Simulation summary

Compound & Symmetry & Theory & Result \\
\hline
GaRu8Fe4Si3 & R-3m, No. 166 & DFT-r2SCAN & bulk modulus K 260 GPa \\
Cd3KRb4F12 & Im-3m, No. 229 & DFT-r2SCAN & mean Bader effective charge Q_B of Rb 0.92 e; mean Bader effective charge Q_B of K 0.88 e; mean Bader effective charge Q_B of Cd 1.54 e; mean Bader effective charge Q_B of F -0.76 e \\